{"formula": "α-cristobalite SiO2(101) surface with 4.9 single silanol groups per nm²", "case": "band of the Hf-O stretch of O bonded to Hf and Si (mixed with the Si-O stretch of O bonded to Hf and Si; one mode per cell) at the reacting site after the step Hf-O-H* + SiH3(NiPr2) → Hf-O-SiH3* + HNiPr2 (earlier: HfCl4 binds at O-H and loses Cl as HCl, then H2O replaces the grafted group's Cl with OH, releasing HCl (three times)), 1.6 nm² surface cell", "xc": "PBEsol", "remark": "not checked against measurements; the product may have lower forms; less sure, as it couples to atoms that were held", "IR intensity per cell with the field normal to the surface [km/mol]": 60}